First-principles data

Q: What does transition-state theory on r²SCAN+rVV10 give for the reaction BuPO3H2 → O2P(OH)Bu* + H* (by O-H scission, with the H going to the surface's N; BuPO3H2 = butylphosphonic acid) on bare TiN(100) (1.16 nm² cell, gas at 10 Pa) (remark: this method missed its lab check on sticking probabilities; no saddle was found; the adsorbed molecule has all but reacted)?
A: The log10 of the site-normalized forward reaction rate in s⁻¹ at 250 °C, treating the reaction as irreversible is 4.3.

Task: estimate the transition-state theory on r²SCAN+rVV10 result for the reaction MoCl5 → MoCl4* + Cl* at a full inhibitor layer of aniline (bound by aniline → C6H6N* + H*; 1.4 per nm²), less one molecule per cell, on dried amorphous SiO2, with strained, exposed Si and 1.4 free OH per nm² (1.45 nm² cell, gas at 10 Pa) (remark: not checked against measurements; one patch of a glass that a learned potential made; the slab has a lower form; with estimated vibrations).
Answer: log10 of the site-normalized forward reaction rate in s⁻¹ at 400 °C, treating the reaction as irreversible 4.1

Task: estimate the transition-state theory on optB88-vdW//r²SCAN+rVV10 result for the reaction [C4H9S]* + MoO2Cl2 → Cl* + [C4H9S]MoO2Cl* at a full inhibitor layer of butanethiol (bound by BuSH → C4H9S* + ½ H2; 6.1 per nm²), less one molecule per cell, on clean Co(0001) (1.47 nm² supercell, gas pressure 10 Pa) (remark: not checked against measurements; a higher saddle may lie on the way; no saddle was found; the products lie above the transition state; with estimated vibrations).
Answer: log10 of the site-normalized forward reaction rate in s⁻¹ at 400 °C, treating the reaction as irreversible 4.2

Q: What does transition-state theory on ωB97M-V//r²SCAN+rVV10 give for the reaction O-H* + IMe → O* and (IMe·H)* (IMe = 1,3-dimethylimidazol-2-ylidene) on amorphous Al2O3 film surface with an areal OH density of 7.2/nm² (1.11 nm² supercell, gas pressure 10 Pa) (remark: r2SCAN+rVV10 missed its lab check on sticking probabilities; no saddle was found; one patch of a glass that a learned potential made; the slab has a lower form)?
A: The log10 of the site-normalized forward reaction rate in s⁻¹ at 250 °C, treating the reaction as irreversible is 4.4.

Task: estimate the transition-state theory on HSE06-D3(BJ)//r²SCAN+rVV10 result for the reaction pyridine → C5H5N(H)* (in which the surface's O-H bond parts, with what it took from the surface in brackets) on model native oxide of Mo: a-MoO3, 4.1 OH nm⁻² (1.46 nm² supercell, gas pressure 10 Pa) (remark: r2SCAN+rVV10 missed its lab check on sticking probabilities; no saddle was found; one patch of a glass that a learned potential made).
Answer: log10 of the site-normalized forward reaction rate in s⁻¹ at 250 °C, treating the reaction as irreversible 4.4

Q: What does transition-state theory on r²SCAN+rVV10 give for the reaction Ru(tmm)(CO)3 → Ru(tmm)(CO)2* + CO* (Ru(tmm)(CO)3 = tricarbonyl(trimethylenemethane)ruthenium) at a full inhibitor layer of (dimethylamino)trimethylsilane (bound by SiMe3(NMe2) → SiC5H14N* + ½ H2; 1.9 per nm²), less one molecule per cell, on clean Ru(0001) (1.57 nm² supercell, gas pressure 10 Pa) (remark: not checked against measurements; no saddle was found; the products lie above the transition state; with estimated vibrations)?
A: The log10 of the site-normalized forward reaction rate in s⁻¹ at 250 °C, treating the reaction as irreversible is 4.2.

Q: What does transition-state theory on rev-vdW-DF2//r²SCAN+rVV10 give for the reaction [C5H7O2]* + MoCl5 → Cl* + [C5H7O2]MoCl4* at a full inhibitor layer of acetylacetone (enol) (bound by Hacac + OH* → C5H7O2* + H2O; 2.8 per nm²), less one molecule per cell, on native oxide of Co metal (wurtzite CoO(0001) model, 5.7 bridging OH groups per nm²) (1.40 nm² supercell, gas pressure 10 Pa) (remark: not checked against measurements; its electronic state is in doubt; this method nearly closes the oxide's gap; with estimated vibrations)?
A: The log10 of the site-normalized forward reaction rate in s⁻¹ at 400 °C, treating the reaction as irreversible is 4.0.

Task: estimate the transition-state theory on rev-vdW-DF2//r²SCAN+rVV10 result for the reaction Hf(NMe2)4 → HfC8H24N4(H)* (in which the surface's O-H bond parts, with what it took from the surface in brackets; Hf(NMe2)4 = tetrakis(dimethylamido)hafnium) at a full inhibitor layer of 1,2,4-triazole (bound by triazole + OH* → C2H2N3* + H2O; 4.2 per nm²), less one molecule per cell, on amorphous HfO2 with 6.7 OH per nm² (1.19 nm² cell, gas at 10 Pa) (remark: not checked against measurements; one patch of a glass that a learned potential made; with estimated vibrations).
Answer: log10 of the site-normalized forward reaction rate in s⁻¹ at 250 °C, treating the reaction as irreversible 4.1

Q: What does transition-state theory on rev-vdW-DF2//r²SCAN+rVV10 give for the reaction HfI4 → HfI3* + I* on bare Mo(110) (1.12 nm² cell, gas at 10 Pa) (remark: this method missed its lab check on sticking probabilities; no saddle was found; the path is probably at a poor site)?
A: The log10 of the site-normalized forward reaction rate in s⁻¹ at 250 °C, treating the reaction as irreversible is 3.9.

Q: What does transition-state theory on r²SCAN+rVV10 give for the reaction MoO2Cl2 → MoO2Cl* + Cl* at a full inhibitor layer of trimethoxy(propyl)silane (bound by Si(nPr)(OMe)3 → SiC5H13O2* + CH2O* + ½ H2; 2.0 per nm²) on clean W(110) (1.48 nm² supercell, gas pressure 10 Pa) (remark: not checked against measurements; the adsorbed precursor is ionized, so this holds only at about one per cell; the inhibitors move aside, over an unknown barrier; with estimated vibrations)?
A: The log10 of the site-normalized forward reaction rate in s⁻¹ at 400 °C, treating the reaction as irreversible is 4.2.

Q: What does transition-state theory on optB88-vdW//r²SCAN+rVV10 give for the reaction MoO2Cl2 → MoOCl2* + O* at a full inhibitor layer of butanal (bound by butanal → C4H7O* + H*; 3.8 per nm²) on bare C54-TiSi2(001) (1.57 nm² cell, gas at 10 Pa) (remark: not checked against measurements; other bonds change too; the inhibitors move aside, over an unknown barrier; the slab has a lower form; with estimated vibrations)?
A: The log10 of the site-normalized forward reaction rate in s⁻¹ at 400 °C, treating the reaction as irreversible is 4.2.

Task: estimate the transition-state theory on HSE06-D3(BJ)//r²SCAN+rVV10 result for the reaction Ru(EtCp)(NC4H4) → RuC11H13N(H)* (in which the surface's O-H bond parts, with what it took from the surface in brackets; Ru(EtCp)(NC4H4) = (ethylcyclopentadienyl)(pyrrolyl)ruthenium) on amorphous Ta2O5 film surface with an areal OH density of 4.7/nm² (1.27 nm² supercell, gas pressure 10 Pa) (remark: r2SCAN+rVV10 missed its lab check on sticking probabilities; no saddle was found; one patch of a glass that a learned potential made; the path is probably at a poor site; the slab has a lower form).
Answer: log10 of the site-normalized forward reaction rate in s⁻¹ at 250 °C, treating the reaction as irreversible 4.2

Q: What does transition-state theory on HSE06-D3(BJ)//r²SCAN+rVV10 give for the reaction MoO2Cl2 → MoO2Cl* + Cl* on amorphous InGaZnO4 film surface with an areal OH density of 6.9/nm² (1.16 nm² supercell, gas pressure 10 Pa) (remark: r2SCAN+rVV10 missed its lab check on sticking probabilities; no saddle was found; one patch of a glass that a learned potential made; the adsorbed molecule has a nearly broken bond; the slab has a lower form)?
A: The log10 of the site-normalized forward reaction rate in s⁻¹ at 250 °C, treating the reaction as irreversible is 4.2.

Q: What does transition-state theory on rev-vdW-DF2//r²SCAN+rVV10 give for the reaction BuPO3H2 → PC4H10O3* + H* (BuPO3H2 = butylphosphonic acid) on AlN(0001) with 75% of the surface Al atoms bearing NH2 and 25% bearing NH3 (1.00 nm² supercell, gas pressure 10 Pa) (remark: this method missed its lab check on sticking probabilities; no saddle was found; the polar slab has an unscreened field)?
A: The log10 of the site-normalized forward reaction rate in s⁻¹ at 250 °C, treating the reaction as irreversible is 4.3.

Q: What does transition-state theory on r²SCAN+rVV10 give for the reaction MoCl5 → MoCl4* + Cl* at a full inhibitor layer of bis(dimethylamino)dimethylsilane (bound by SiMe2(NMe2)2 + H* → SiC4H12N* + C2H7N; 1.9 per nm²) on amorphous RuO2 film on Ru(0001) bearing 3.8 OH/nm² (model of the native oxide on Ru) (1.57 nm² supercell, gas pressure 10 Pa) (remark: not checked against measurements; from a constrained structure, not a true saddle; one patch of a glass that a learned potential made; other bonds change too; the adsorbed precursor is ionized, so this holds only at about one per cell; with estimated vibrations)?
A: The log10 of the site-normalized forward reaction rate in s⁻¹ at 400 °C, treating the reaction as irreversible is 4.1.

Q: What does transition-state theory on rev-vdW-DF2//r²SCAN+rVV10 give for the reaction Hf(MeCp)2Me(OMe) → Hf(MeCp)2(OMe)* + Me* (Hf(MeCp)2Me(OMe) = methoxo(methyl)bis(methylcyclopentadienyl)hafnium) at a full inhibitor layer of pyridine (bound by pyridine → C5H4N* + ½ H2; 4.7 per nm²), less one molecule per cell, on clean Cu(111) (1.48 nm² supercell, gas pressure 10 Pa) (remark: not checked against measurements; no saddle was found; the products lie above the transition state; with estimated vibrations)?
A: The log10 of the site-normalized forward reaction rate in s⁻¹ at 250 °C, treating the reaction as irreversible is -7.9.